First-principles data

compound & space group & functional & remark & formation energy [eV/atom] & experiment \\
\hline
scandium yttrium indium nitride Sc₄YInN₆ & C2/m, no. 12 & r²SCAN & doubtful: it includes the strain energy of another functional's geometry & -1.76 & - \\
Fe-Co-Ni compound FeCo₂Ni & P6̄m2, no. 187 & r²SCAN & doubtful: it includes the strain energy of another functional's geometry & 0.03 & - \\
Bi2O2ICl & Pmn21 & MACE-MPA-0+D3(BJ) (machine-learned potential) & - & -1.28 & - \\
MgSnO2 & P3m1 & r²SCAN & doubtful: it includes the strain energy of another functional's geometry & -1.85 & - \\
barium indium arsenide BaInAs & P6₃/mmc, no. 194 & PET-OMAD-S (machine-learned potential) & - & -0.63 & - \\
bismuth antimonide BiSb & P6₃mc, no. 186 & PBE+D3(BJ) & - & 0.21 & - \\
NbSi₇C₈ & Cm, no. 8 & GGA-PBEsol & - & -0.10 & - \\
TiZrS2Se2 & P3m1 & r²SCAN & doubtful: it includes the strain energy of another functional's geometry & -1.51 & - \\
indium gallium phosphide InGa₅P₆ & P3m1, no. 156 & PET-OMAD-S (machine-learned potential) & - & -0.35 & - \\
AgInSTe & I2₁2₁2₁, no. 24 & PBE+D3 & - & -0.37 & - \\
platinum indium phosphide Pt₅InP & P4/mmm, no. 123 & PET-OMat-S (machine-learned potential) & - & -0.45 & - \\
ZnIn₂SiO₆ & I4/m, no. 87 & r²SCAN & doubtful: it includes the strain energy of another functional's geometry & -1.86 & - \\
LaScTa2O8 & C2 & GGA-PBE & - & -3.16 & - \\
strontium iridium tin oxide Sr₂IrSnO₆ & P4/mmm, no. 123 & GGA-PBE & doubtful: it includes the strain energy of another functional's geometry & -1.81 & - \\
8H-SiC & - & r2SCAN+SOC & doubtful: it includes the strain energy of another functional's geometry & -0.36 & SiC (phase not stated): formation enthalpy -15 kcal/mol (298 K) \\
TiSiO4 & R-3m & MACE-MPA-0 (machine-learned potential) & - & -2.99 & - \\